Relaxed structures from a DFT study of RhF6 adsorbed on Al/Rh-terminated RhAl(110) precovered with 15.8 Rh per nm²

They can include metastable forms and reference structures, such as a clean host or a free molecule. Learned potentials proposed many of the starting structures, and made any amorphous part.

A slab (Al32F6Rh49), relaxed in rev-vdW-DF2 with the first 32 atoms held:
87
Lattice="10.3569 0 0 -3.4523 9.7646 0 0 0 25" pbc="T T F"
Rh 0.863 1.221 6
Al 3.452 1.221 6
Rh 6.042 1.221 6
Al 8.631 1.221 6
Al 0 3.662 6
Rh 2.589 3.662 6
Al 5.178 3.662 6
Rh 7.768 3.662 6
Rh -0.863 6.103 6
Al 1.726 6.103 6
Rh 4.315 6.103 6
Al 6.905 6.103 6
Al -1.726 8.544 6
Rh 0.863 8.544 6
Al 3.452 8.544 6
Rh 6.042 8.544 6
Al 0 0 8.114
Rh 2.589 0 8.114
Al 5.178 0 8.114
Rh 7.768 0 8.114
Rh -0.863 2.441 8.114
Al 1.726 2.441 8.114
Rh 4.315 2.441 8.114
Al 6.905 2.441 8.114
Al -1.726 4.882 8.114
Rh 0.863 4.882 8.114
Al 3.452 4.882 8.114
Rh 6.042 4.882 8.114
Rh -2.589 7.324 8.114
Al 0 7.324 8.114
Rh 2.589 7.324 8.114
Al 5.179 7.324 8.114
Rh 0.87 1.216 10.221
Al 3.461 1.19 10.244
Rh 6.021 1.233 10.191
Al 8.638 1.249 10.19
Rh 2.606 3.632 10.241
Al 0.013 3.652 10.232
Rh 7.763 3.683 10.195
Rh -0.849 6.088 10.224
Al 1.745 6.069 10.24
Rh 4.314 6.102 10.18
Al 6.926 6.127 10.174
Al -1.716 8.523 10.219
Rh 0.876 8.515 10.237
Al 3.442 8.532 10.245
Rh 6.045 8.569 10.192
Al 5.167 3.648 10.285
Rh 7.705 0.14 12.204
Rh 6.053 5.051 12.213
Rh 9.468 2.478 12.253
Al 6.872 2.613 12.35
Rh 0.9 4.837 12.3
Rh 2.642 7.197 12.306
Rh 7.742 7.314 12.285
Al 5.181 7.503 12.329
Rh -0.887 9.696 12.263
Al 10.327 0.024 12.425
Rh 4.268 2.264 12.379
Al 0.038 7.243 12.449
Al 1.75 2.362 12.505
Al 3.495 4.695 12.485
Al -1.722 4.919 12.485
Al 1.761 9.59 12.487
Rh 4.608 6.104 14.209
Rh 6.362 1.239 14.272
Rh 9 0.895 14.449
Rh 8.174 3.36 14.403
Rh 5.445 3.736 14.421
Rh 6.422 8.251 14.412
Rh 3.885 0.217 14.532
Rh 1.298 0.644 14.475
Rh 0.468 3.098 14.483
Rh -0.341 5.568 14.513
Rh -1.25 7.966 14.46
Rh 3.82 8.598 14.451
Rh 2.193 5.074 14.608
Rh 7.327 5.866 14.586
Rh 1.392 7.624 14.578
Rh 3.09 2.658 14.814
F 5.744 2.279 16.053
F 3.765 5.555 16.117
F 6.894 5.181 16.588
F 3.448 3.089 16.999
Rh 5.15 4.149 17.04
F 6.155 3.179 18.276
F 4.767 5.47 18.3

A slab (Al32F6Rh49, net moment 1 μB), relaxed in rev-vdW-DF2 with the first 32 atoms held:
87
Lattice="10.3569 0 0 -3.4523 9.7646 0 0 0 25" pbc="T T F"
Rh 0.863 1.221 6
Al 3.452 1.221 6
Rh 6.042 1.221 6
Al 8.631 1.221 6
Al 0 3.662 6
Rh 2.589 3.662 6
Al 5.178 3.662 6
Rh 7.768 3.662 6
Rh -0.863 6.103 6
Al 1.726 6.103 6
Rh 4.315 6.103 6
Al 6.905 6.103 6
Al -1.726 8.544 6
Rh 0.863 8.544 6
Al 3.452 8.544 6
Rh 6.042 8.544 6
Al 0 0 8.114
Rh 2.589 0 8.114
Al 5.178 0 8.114
Rh 7.768 0 8.114
Rh -0.863 2.441 8.114
Al 1.726 2.441 8.114
Rh 4.315 2.441 8.114
Al 6.905 2.441 8.114
Al -1.726 4.882 8.114
Rh 0.863 4.882 8.114
Al 3.452 4.882 8.114
Rh 6.042 4.882 8.114
Rh -2.589 7.324 8.114
Al 0 7.324 8.114
Rh 2.589 7.324 8.114
Al 5.179 7.324 8.114
Rh 0.857 1.224 10.181
Al 3.463 1.246 10.186
Rh 6.053 1.212 10.22
Al 8.648 1.195 10.246
Al 5.188 3.649 10.221
Rh 7.783 3.635 10.233
Rh 2.579 3.685 10.195
Rh -0.865 6.1 10.193
Al 1.731 6.121 10.186
Rh 4.32 6.097 10.214
Al 6.922 6.079 10.234
Al 3.463 8.535 10.232
Rh 6.056 8.52 10.242
Rh 0.854 8.569 10.197
Al -0.008 3.649 10.264
Al -1.739 8.532 10.259
Rh 2.533 0.155 12.211
Rh 4.29 2.469 12.247
Rh 2.535 7.336 12.25
Rh 9.513 2.336 12.324
Rh 6.052 4.847 12.253
Rh 0.837 4.999 12.261
Rh 7.806 7.19 12.327
Rh 4.338 9.73 12.296
Al 5.163 0.028 12.438
Al 1.699 2.591 12.363
Al 3.455 4.904 12.424
Al 5.2 7.257 12.441
Al -0.02 7.489 12.353
Al 6.926 2.377 12.481
Al 8.67 4.708 12.493
Al 6.922 9.602 12.531
Rh 1.133 1.236 14.299
Rh -0.604 6.14 14.284
Rh 2.961 3.362 14.391
Rh 1.241 8.249 14.417
Rh 6.478 0.679 14.478
Rh 3.809 0.907 14.458
Rh 5.609 3.108 14.479
Rh 7.341 5.109 14.545
Rh 4.795 5.571 14.465
Rh 2.156 5.832 14.455
Rh 3.916 7.981 14.453
Rh -1.355 8.602 14.452
Rh 9.04 0.207 14.636
Rh 8.285 2.733 14.626
Rh 0.346 3.785 14.603
Rh 6.555 7.595 14.588
F -0.082 0.868 16.273
F 0.296 3.659 16.639
F 8.003 2.63 16.703
Rh -0.651 2.222 17.697
F 0.97 1.849 18.546
F 8.801 0.845 18.572
F -1.131 3.515 18.947

A slab (Al32F6Rh49, net moment 1 μB), relaxed in rev-vdW-DF2 with the first 32 atoms held:
87
Lattice="10.3569 0 0 -3.4523 9.7646 0 0 0 25" pbc="T T F"
Rh 0.863 1.221 6
Al 3.452 1.221 6
Rh 6.042 1.221 6
Al 8.631 1.221 6
Al 0 3.662 6
Rh 2.589 3.662 6
Al 5.178 3.662 6
Rh 7.768 3.662 6
Rh -0.863 6.103 6
Al 1.726 6.103 6
Rh 4.315 6.103 6
Al 6.905 6.103 6
Al -1.726 8.544 6
Rh 0.863 8.544 6
Al 3.452 8.544 6
Rh 6.042 8.544 6
Al 0 0 8.114
Rh 2.589 0 8.114
Al 5.178 0 8.114
Rh 7.768 0 8.114
Rh -0.863 2.441 8.114
Al 1.726 2.441 8.114
Rh 4.315 2.441 8.114
Al 6.905 2.441 8.114
Al -1.726 4.882 8.114
Rh 0.863 4.882 8.114
Al 3.452 4.882 8.114
Rh 6.042 4.882 8.114
Rh -2.589 7.324 8.114
Al 0 7.324 8.114
Rh 2.589 7.324 8.114
Al 5.179 7.324 8.114
Rh 0.86 1.215 10.189
Al 3.454 1.236 10.187
Rh 6.048 1.211 10.218
Al 8.646 1.192 10.244
Al -0.011 3.646 10.25
Rh 7.779 3.637 10.235
Rh 2.58 3.684 10.193
Al 5.183 3.651 10.226
Rh -0.864 6.106 10.184
Al 1.738 6.127 10.191
Rh 4.325 6.099 10.215
Al 6.925 6.086 10.24
Al 3.468 8.538 10.227
Rh 6.057 8.522 10.244
Rh 0.854 8.57 10.195
Al -1.74 8.532 10.268
Rh 4.258 2.449 12.245
Rh 0.817 5.005 12.22
Rh 2.567 7.358 12.245
Rh 2.549 0.123 12.259
Rh -0.817 2.321 12.311
Rh 6.043 4.859 12.254
Rh 7.791 7.21 12.343
Al -0.014 7.482 12.337
Rh 4.347 9.727 12.305
Al 5.178 0.029 12.434
Al 6.915 2.377 12.439
Al 1.706 2.586 12.357
Al 3.436 4.91 12.427
Al 8.662 4.723 12.475
Al 5.211 7.267 12.487
Al 6.921 9.583 12.569
Rh 1.118 1.265 14.303
Rh -0.598 6.15 14.266
Rh 2.954 3.375 14.403
Rh 1.232 8.25 14.387
Rh 6.508 0.709 14.482
Rh 3.863 0.946 14.461
Rh 5.62 3.111 14.456
Rh 0.351 3.76 14.488
Rh 7.337 5.117 14.529
Rh 4.759 5.56 14.46
Rh 2.092 5.813 14.46
Rh 3.89 7.999 14.48
Rh 8.264 2.752 14.553
Rh -1.394 8.64 14.585
Rh 9.035 0.238 14.662
Rh 6.566 7.587 14.661
F -0.142 0.706 16.369
F -1.442 8.536 16.617
F 6.189 7.674 16.721
Rh -3.068 9.031 17.722
F 1.421 0.571 18.564
F 5.757 9.477 18.683
F -2.561 7.687 18.908

A slab (Al32F6Rh49), relaxed in rev-vdW-DF2 with the first 32 atoms held:
87
Lattice="10.3569 0 0 -3.4523 9.7646 0 0 0 25" pbc="T T F"
Rh 0.863 1.221 6
Al 3.452 1.221 6
Rh 6.042 1.221 6
Al 8.631 1.221 6
Al 0 3.662 6
Rh 2.589 3.662 6
Al 5.178 3.662 6
Rh 7.768 3.662 6
Rh -0.863 6.103 6
Al 1.726 6.103 6
Rh 4.315 6.103 6
Al 6.905 6.103 6
Al -1.726 8.544 6
Rh 0.863 8.544 6
Al 3.452 8.544 6
Rh 6.042 8.544 6
Al 0 0 8.114
Rh 2.589 0 8.114
Al 5.178 0 8.114
Rh 7.768 0 8.114
Rh -0.863 2.441 8.114
Al 1.726 2.441 8.114
Rh 4.315 2.441 8.114
Al 6.905 2.441 8.114
Al -1.726 4.882 8.114
Rh 0.863 4.882 8.114
Al 3.452 4.882 8.114
Rh 6.042 4.882 8.114
Rh -2.589 7.324 8.114
Al 0 7.324 8.114
Rh 2.589 7.324 8.114
Al 5.179 7.324 8.114
Rh 0.861 1.217 10.191
Al 3.457 1.214 10.207
Rh 6.04 1.215 10.199
Al 8.632 1.209 10.223
Al 0.002 3.673 10.217
Rh 2.57 3.674 10.179
Al 5.177 3.672 10.224
Rh 7.741 3.662 10.175
Rh -0.844 6.105 10.192
Rh 4.333 6.104 10.221
Al -1.713 8.534 10.237
Rh 0.883 8.534 10.236
Rh 6.051 8.535 10.243
Al 1.73 6.114 10.288
Al 6.906 6.111 10.265
Al 3.462 8.523 10.251
Rh 4.249 2.487 12.225
Rh 9.459 2.47 12.219
Rh 2.599 0.003 12.251
Al 1.652 2.44 12.342
Rh 0.821 4.904 12.345
Al 3.412 4.879 12.3
Al 8.598 4.859 12.257
Rh -2.493 7.3 12.277
Rh 4.294 9.761 12.265
Al 5.182 0.018 12.431
Al 6.822 2.415 12.364
Rh 6.05 4.903 12.378
Rh 2.678 7.311 12.36
Al -3.445 9.761 12.427
Al 5.324 7.337 12.589
Al 0.136 7.376 12.559
Rh 7.922 3.519 14.232
Rh 2.722 3.538 14.275
Rh -0.998 5.939 14.276
Rh 1.339 1.027 14.368
Rh 6.538 1.009 14.42
Rh 9.125 0.982 14.441
Rh 3.969 1.053 14.446
Rh 4.167 5.888 14.362
Rh 5.31 3.363 14.527
Rh 6.918 8.358 14.519
Rh 0.171 3.329 14.642
Rh 1.758 8.454 14.556
Rh 4.352 8.5 14.595
Rh -0.79 8.575 14.62
Rh 1.562 5.878 14.845
Rh 6.705 5.735 14.932
F -1.082 3.949 16.143
F -1.448 7.702 16.305
F 0.974 5.995 16.824
F 7.287 5.685 16.947
Rh -1.048 5.83 17.154
F -0.779 4.475 18.423
F -1.007 7.092 18.54

A slab (Al32F6Rh49), relaxed in rev-vdW-DF2 with the first 32 atoms held:
87
Lattice="10.3569 0 0 -3.4523 9.7646 0 0 0 25" pbc="T T F"
Rh 0.863 1.221 6
Al 3.452 1.221 6
Rh 6.042 1.221 6
Al 8.631 1.221 6
Al 0 3.662 6
Rh 2.589 3.662 6
Al 5.178 3.662 6
Rh 7.768 3.662 6
Rh -0.863 6.103 6
Al 1.726 6.103 6
Rh 4.315 6.103 6
Al 6.905 6.103 6
Al -1.726 8.544 6
Rh 0.863 8.544 6
Al 3.452 8.544 6
Rh 6.042 8.544 6
Al 0 0 8.114
Rh 2.589 0 8.114
Al 5.178 0 8.114
Rh 7.768 0 8.114
Rh -0.863 2.441 8.114
Al 1.726 2.441 8.114
Rh 4.315 2.441 8.114
Al 6.905 2.441 8.114
Al -1.726 4.882 8.114
Rh 0.863 4.882 8.114
Al 3.452 4.882 8.114
Rh 6.042 4.882 8.114
Rh -2.589 7.324 8.114
Al 0 7.324 8.114
Rh 2.589 7.324 8.114
Al 5.179 7.324 8.114
Rh 0.868 1.22 10.23
Al 3.47 1.212 10.214
Rh 6.059 1.214 10.218
Al 8.648 1.227 10.233
Al -0.034 3.636 10.183
Al 5.155 3.634 10.16
Rh 2.564 3.654 10.193
Rh 7.739 3.671 10.2
Rh -0.884 6.123 10.196
Rh 4.316 6.108 10.179
Al -1.695 8.549 10.237
Rh 0.9 8.536 10.244
Al 3.487 8.534 10.236
Rh 6.076 8.542 10.238
Al 1.74 6.114 10.261
Al 6.919 6.129 10.291
Rh 4.291 2.465 12.246
Rh 5.85 4.805 12.199
Rh 0.679 4.86 12.188
Rh 2.643 0.029 12.27
Rh 7.816 0.003 12.258
Rh 9.417 2.478 12.293
Rh 2.777 7.306 12.342
Al 1.691 2.448 12.432
Al 3.271 4.812 12.37
Al 8.432 4.845 12.383
Rh -2.427 7.473 12.401
Al 1.821 9.737 12.44
Al 0.073 0.027 12.508
Al 6.901 2.427 12.481
Al 0.204 7.342 12.475
Al 5.388 7.315 12.457
Rh -0.723 5.801 14.244
Rh 7.005 5.836 14.332
Rh 4.381 5.882 14.29
Rh 4.163 0.93 14.431
Rh 5.593 3.318 14.426
Rh 0.461 3.439 14.447
Rh 3.013 3.351 14.43
Rh 1.828 5.72 14.412
Rh 6.726 0.908 14.501
Rh 1.555 0.978 14.493
Rh 9.331 0.965 14.505
Rh -0.637 8.454 14.528
Rh 4.59 8.457 14.513
Rh 8.237 3.392 14.569
Rh 1.94 8.355 14.614
Rh 7.119 8.382 14.882
F 5.472 5.376 16.058
F -1.277 6.582 16.067
F 7.859 3.894 16.651
Rh 7.339 5.814 17.037
F 6.83 7.769 16.953
F 6.116 5.267 18.339
F -1.685 6.027 18.328
